Computed values

## Cs4SnPb3I12 [Pm, #6]
GGA-PBE results
mixing energy relative to CsPbI3 and CsSnI3 in the Pnma structure: 0.107 meV/atom